Compound & Space group & Theory & Result \\
\hline
SnPdNiLaSb & P4/nmm, no. 129 & DFT-r2SCAN & nearest-neighbour bond length d(Ni–Sb) 2.48 Å; nearest-neighbour bond length d(Ni–Sn) 2.58 Å; nearest-neighbour bond length d(Pd–Sb) 2.70 Å; nearest-neighbour bond length d(La–Sb) 3.37 Å \\
Cu₂Pt(NH₃)₂(CN)₆ & P3̄m1, no. 164 & r2SCAN+rVV10 & nearest-neighbour bond length d(N–H) 1.02 Å; nearest-neighbour bond length d(C–N) 1.16 Å; nearest-neighbour bond length d(Cu–N) 1.92 Å; nearest-neighbour bond length d(Pt–C) 2.01 Å \\
Cu₂AmO₁₀P₂ & C2/m, no. 12 & DFT-r2SCAN & nearest-neighbour bond length d(P–O) 1.51 Å; nearest-neighbour bond length d(Am–O) 1.75 Å; nearest-neighbour bond length d(Cu–O) 1.95 Å \\
AlAuPd & Cmcm, no. 63 & DFT-r2SCAN & nearest-neighbour bond length d(Pd–Al) 2.59 Å; nearest-neighbour bond length d(Au–Al) 2.63 Å \\
PdY₄Se₂S & P2/m, no. 10 & DFT-r2SCAN & nearest-neighbour bond length d(Y–Pd) 2.78 Å; nearest-neighbour bond length d(Y–S) 2.80 Å; nearest-neighbour bond length d(Y–Se) 2.92 Å \\
Rb4Al2S5 & Pna21 & r2SCAN+rVV10 & nearest-neighbour bond length d(Al–S) 2.20 Å; nearest-neighbour bond length d(Rb–S) 3.15 Å \\
C₁₆H₁₉BrO₃ & P1̄, no. 2 & r2SCAN+rVV10 & nearest-neighbour bond length d(C–H) 1.08 Å; nearest-neighbour bond length d(C–O) 1.21 Å; NN C–C separation 1.39 Å; nearest-neighbour bond length d(C–Br) 1.90 Å \\
C₁₀H₈Br₄N₂Pt & Pc, no. 7 & r2SCAN+rVV10 & nearest-neighbour bond length d(H–C) 1.08 Å; nearest-neighbour bond length d(N–C) 1.34 Å; nearest-neighbour bond length d(N–Pt) 2.05 Å; nearest-neighbour bond length d(Pt–Br) 2.46 Å \\
Ru2ZnGa2 & P4/mbm & DFT-r2SCAN & nearest-neighbour bond length d(Ru–Ga) 2.50 Å; nearest-neighbour bond length d(Ru–Zn) 2.54 Å \\
C₁₇H₁₆N₄S & P1̄, no. 2 & r2SCAN+rVV10 & nearest-neighbour bond length d(H–N) 1.02 Å; nearest-neighbour bond length d(C–H) 1.08 Å; nearest-neighbour bond length d(C–N) 1.18 Å; NN C–C separation 1.37 Å; nearest-neighbour bond length d(C–S) 1.63 Å \\
Al₅Ni₂Sc & Immm, no. 71 & DFT-r2SCAN & nearest-neighbour bond length d(Ni–Al) 2.31 Å; nearest-neighbour bond length d(Sc–Ni) 2.96 Å \\
Cu₂CaGe & P6₃/mmc, no. 194 & DFT-r2SCAN & nearest-neighbour bond length d(Cu–Ge) 2.44 Å; nearest-neighbour bond length d(Ca–Cu) 2.93 Å \\
Ga₂Au₁₀Ca & Fmmm, no. 69 & DFT-r2SCAN & nearest-neighbour bond length d(Au–Ga) 2.68 Å; NN Au–Au separation 2.79 Å; nearest-neighbour bond length d(Ca–Au) 3.04 Å \\
PaAgNa₂Te₄ & P2/m, no. 10 & r2SCAN+rVV10 & nearest-neighbour bond length d(Pa–Te) 2.95 Å; nearest-neighbour bond length d(Ag–Te) 3.04 Å; nearest-neighbour bond length d(Na–Te) 3.13 Å \\
Sc₂PdBaSe₄ & Cmcm, no. 63 & DFT-r2SCAN & nearest-neighbour bond length d(Pd–Se) 2.50 Å; nearest-neighbour bond length d(Sc–Se) 2.69 Å; nearest-neighbour bond length d(Ba–Se) 3.10 Å \\
Ni₂ScSb₂ & P4/nmm, no. 129 & DFT-r2SCAN & nearest-neighbour bond length d(Ni–Sb) 2.43 Å; nearest-neighbour bond length d(Sc–Ni) 2.95 Å \\
Al₃Ni₆Si & P2₁/m, no. 11 & DFT-r2SCAN & nearest-neighbour bond length d(Ni–Si) 2.25 Å; nearest-neighbour bond length d(Ni–Al) 2.38 Å; NN Ni–Ni separation 2.43 Å \\
AgNi₆Cr & P4/mmm, no. 123 & DFT-r2SCAN & nearest-neighbour bond length d(Cr–Ni) 2.48 Å; NN Ni–Ni separation 2.48 Å; nearest-neighbour bond length d(Ni–Ag) 2.54 Å \\
Ga₃ZnCu₁₂ & P4/mmm, no. 123 & DFT-r2SCAN & NN Cu–Cu separation 2.56 Å; nearest-neighbour bond length d(Cu–Zn) 2.56 Å; nearest-neighbour bond length d(Cu–Ga) 2.57 Å \\
La3Bi2Se & P-3m1 & r2SCAN+rVV10 & nearest-neighbour bond length d(La–Se) 3.13 Å; nearest-neighbour bond length d(La–Bi) 3.26 Å \\
Ca2NiAu3Ga4 & P-4m2 & DFT-r2SCAN & nearest-neighbour bond length d(Au–Ga) 2.49 Å; nearest-neighbour bond length d(Ni–Ga) 2.49 Å; nearest-neighbour bond length d(Ca–Au) 3.22 Å \\
BaSn2F11 & Cmmm & DFT-r2SCAN & nearest-neighbour bond length d(Sn–F) 1.94 Å; NN F–F separation 2.25 Å; nearest-neighbour bond length d(Ba–F) 2.68 Å \\
Pt₂IrMo & Pmm2, no. 25 & DFT-r2SCAN & nearest-neighbour bond length d(Ir–Pt) 2.70 Å; nearest-neighbour bond length d(Mo–Pt) 2.71 Å \\
Ag₂PdLa₆ & Amm2, no. 38 & DFT-r2SCAN & nearest-neighbour bond length d(La–Pd) 2.96 Å; nearest-neighbour bond length d(La–Ag) 3.32 Å \\
Mg14ZnAl & P4/mmm & DFT-r2SCAN & nearest-neighbour bond length d(Mg–Zn) 3.03 Å; NN Mg–Mg separation 3.04 Å; nearest-neighbour bond length d(Mg–Al) 3.05 Å \\
ReBaO₄ & I4₁/a, no. 88 & DFT-r2SCAN & nearest-neighbour bond length d(Re–O) 1.78 Å; nearest-neighbour bond length d(Ba–O) 2.74 Å \\
PmOI & P4/nmm, no. 129 & r2SCAN+rVV10 & nearest-neighbour bond length d(Pm–O) 2.32 Å; nearest-neighbour bond length d(Pm–I) 3.42 Å \\
NbAgRb₂Te₄ & Fddd, no. 70 & r2SCAN+rVV10 & nearest-neighbour bond length d(Nb–Te) 2.63 Å; nearest-neighbour bond length d(Ag–Te) 2.78 Å; nearest-neighbour bond length d(Rb–Te) 3.71 Å \\
C₂₀H₁₂Cd₃N₂O₁₂ & P1̄, no. 2 & r2SCAN+rVV10 & nearest-neighbour bond length d(N–H) 1.02 Å; nearest-neighbour bond length d(H–C) 1.08 Å; nearest-neighbour bond length d(C–O) 1.26 Å; NN C–C separation 1.39 Å; nearest-neighbour bond length d(Cd–O) 2.25 Å \\
AcNa₂RbCl₆ & R3, no. 146 & r2SCAN+rVV10 & nearest-neighbour bond length d(Na–Cl) 2.72 Å; nearest-neighbour bond length d(Ac–Cl) 2.90 Å; nearest-neighbour bond length d(Rb–Cl) 3.18 Å \\
CaMn2Ga9 & P6/mmm & DFT-r2SCAN & nearest-neighbour bond length d(Mn–Ga) 2.34 Å; nearest-neighbour bond length d(Ca–Ga) 3.40 Å \\
ordered Y₃CSe₀.₅S₁.₅ & C2/m, no. 12 & DFT-r2SCAN & nearest-neighbour bond length d(Y–C) 2.46 Å; nearest-neighbour bond length d(Y–S) 2.68 Å; nearest-neighbour bond length d(Y–Se) 2.81 Å \\